First-principles data

[r2SCAN+D4] AsP (space group P6_3mc, hexagonal): ρ_calc = 3.89 g/cc, energy relative to competing phases = 63 meV/atom, density of states at the Fermi level = 0.11 per eV per atom
[r2SCAN+rVV10] AsBaCeP (space group F-43m, cubic): ρ_calc = 5.36 g/cc, energy relative to competing phases = 58 meV/atom, cohesive energy of the solid = 4.76 eV/atom
[r2SCAN] Al8Ca2Ni9 (space group R-3m, rhombohedral): ρ_calc = 5.25 g/cc, energy relative to competing phases = 46 meV/atom, cohesive energy of the solid = 4.47 eV/atom, density of states at the Fermi level = 0.47 per eV per atom
[r2SCAN+rVV10] Ga3HfIr2Ru2 (space group R3m, rhombohedral): ρ_calc = 14.12 g/cc, energy relative to competing phases = 6 meV/atom, cohesive energy of the solid = 6.20 eV/atom, density of states at the Fermi level = 0.22 per eV per atom
[r2SCAN] BaMg2N4W (space group P3_121, trigonal): ρ_calc = 5.86 g/cc, energy relative to competing phases = 39 meV/atom, cohesive energy of the solid = 5.13 eV/atom
[r2SCAN] Al12CdNi3Zn2 (space group I4_1/amd, tetragonal): ρ_calc = 4.16 g/cc, energy relative to competing phases = 56 meV/atom, cohesive energy of the solid = 3.61 eV/atom, density of states at the Fermi level = 0.30 per eV per atom
[r2SCAN] Ba8Hf7O24Pt (space group P-3m1, trigonal): ρ_calc = 8.19 g/cc, energy relative to competing phases = 25 meV/atom, cohesive energy of the solid = 6.76 eV/atom
[r2SCAN+rVV10] Bi2KTe4Tl (space group R-3m, rhombohedral): ρ_calc = 6.84 g/cc, energy relative to competing phases = 1 meV/atom, cohesive energy of the solid = 2.83 eV/atom
[r2SCAN+rVV10] Mg13Se14Zn (space group P3m1, trigonal): ρ_calc = 4.31 g/cc, energy relative to competing phases = 27 meV/atom, cohesive energy of the solid = 3.65 eV/atom
[r2SCAN] ordered V3Ge0.5Si0.5 (space group Pm-3, cubic): ρ_calc = 6.48 g/cc, cohesive energy of the solid = 5.02 eV/atom, density of states at the Fermi level = 1.13 per eV per atom
[OFR2] cubic GaMn3 (space group Fm-3m, cubic): ρ_calc = 8.10 g/cc, density of states at the Fermi level = 0.63 per eV per atom [observed: GaMn3 (tetragonal, I4/mmm): density = 7184 kg/m³ (300 K, from X-ray cell)]
[r2SCAN] HfB2O5 (space group P21): ρ_calc = 6.47 g/cc, cohesive energy of the solid = 7.11 eV/atom
[r2SCAN] Ba11FH24KO3Ru4 (space group P4/m, tetragonal): ρ_calc = 5.28 g/cc, energy relative to competing phases = 36 meV/atom, cohesive energy of the solid = 3.61 eV/atom
[r2SCAN+rVV10] ordered InAs0.25P0.75 (space group I-42m, tetragonal): ρ_calc = 4.99 g/cc, energy relative to competing phases = 2 meV/atom, cohesive energy of the solid = 3.39 eV/atom
[r2SCAN] HfNNbO3 (space group P2_1, monoclinic): ρ_calc = 8.23 g/cc, energy relative to competing phases = 54 meV/atom, cohesive energy of the solid = 7.19 eV/atom
[r2SCAN] copper(III) oxide (space group I-4m2, tetragonal): ρ_calc = 5.29 g/cc, energy relative to competing phases = 375 meV/atom, cohesive energy of the solid = 3.51 eV/atom
[r2SCAN] ordered Mg0.8Zn0.2O (space group I4/m, tetragonal): ρ_calc = 4.30 g/cc, energy relative to competing phases = 17 meV/atom, cohesive energy of the solid = 4.94 eV/atom
[r2SCAN+U] F2Mg5O10V6 (space group P4/mmm, tetragonal): ρ_calc = 4.46 g/cc, energy relative to competing phases = 67 meV/atom
[r2SCAN+U] FeAl(BO3)2 (space group C2): ρ_calc = 3.73 g/cc, energy relative to competing phases = 72 meV/atom
[r2SCAN] double perovskite Eu2HoO6Ta: ρ_calc = 8.98 g/cc, energy relative to competing phases = -16 meV/atom
[r2SCAN] ReRuSc2 (space group P4/mmm, tetragonal): ρ_calc = 9.05 g/cc, cohesive energy of the solid = 5.63 eV/atom, density of states at the Fermi level = 0.561 per eV per atom
[r2SCAN] Co2Er3Ge4 (space group C2/m, monoclinic): ρ_calc = 9.23 g/cc, energy relative to competing phases = 5 meV/atom, density of states at the Fermi level = 0.46 per eV per atom
[r2SCAN] Co3RuB5 (space group Cm): ρ_calc = 7.11 g/cc, energy relative to competing phases = 249 meV/atom, cohesive energy of the solid = 5.76 eV/atom, density of states at the Fermi level = 0.37 per eV per atom
[r2SCAN] N8TaZr7 (space group Fm-3m, cubic): ρ_calc = 8.16 g/cc, energy relative to competing phases = 59 meV/atom, cohesive energy of the solid = 7.20 eV/atom, density of states at the Fermi level = 0.35 per eV per atom
[r2SCAN] BaMgMo3O8 (space group P6_3mc, hexagonal): ρ_calc = 4.97 g/cc, energy relative to competing phases = 109 meV/atom, cohesive energy of the solid = 5.72 eV/atom
[r2SCAN+rVV10] AsMoNb2Sb2Te4 (space group I-42m, tetragonal): ρ_calc = 8.15 g/cc, energy relative to competing phases = 109 meV/atom, cohesive energy of the solid = 4.14 eV/atom
[r2SCAN+rVV10] PbSe4Sn3 (space group Pm, monoclinic): ρ_calc = 6.62 g/cc, energy relative to competing phases = 9 meV/atom, cohesive energy of the solid = 3.56 eV/atom
[r2SCAN] GeTaW (space group P-62m, hexagonal): ρ_calc = 15.20 g/cc, cohesive energy of the solid = 6.76 eV/atom, density of states at the Fermi level = 0.282 per eV per atom
[r2SCAN+U] CuLu2MnO6 (space group P2_1/c, monoclinic): ρ_calc = 8.86 g/cc, energy relative to competing phases = 28 meV/atom
[r2SCAN] BiCsO6Sc2 (space group R-3, rhombohedral): ρ_calc = 4.52 g/cc, energy relative to competing phases = 65 meV/atom, cohesive energy of the solid = 5.29 eV/atom
[r2SCAN] Sc15Ru20In4Ga (space group I4/m): ρ_calc = 8.30 g/cc, energy relative to competing phases = 17 meV/atom, cohesive energy of the solid = 5.45 eV/atom, density of states at the Fermi level = 0.84 per eV per atom
[r2SCAN] NaLiAu4 (space group F-43m): ρ_calc = 11.54 g/cc, energy relative to competing phases = 44 meV/atom, cohesive energy of the solid = 3.07 eV/atom, density of states at the Fermi level = 0.27 per eV per atom